## amorphous InGaZnO₄ generated with a cooling rate of 270 K/ps, O atom (bonded to 1 In and 3 Zn; 2.87 Å from the defect) at interstitial H (charge -1; as H on metal; nearest metals Zn at 1.6 Å, In at 1.8 Å, Ga at 2.5 Å, Zn at 3.0 Å and In at 3.2 Å)
r²SCAN results
remark: not checked against measurements; a learned potential made the glass; usually not the lowest form at this charge; without the cell's charged background, about 0.2 eV higher per unit of positive charge; with the core hole its sign may differ
initial-state O 1s binding energy relative to the average for oxygen in the defect-free film: 0.28 eV
O 1s binding energy shift in the initial-state approximation, relative to the same atom without the defect: -0.04 eV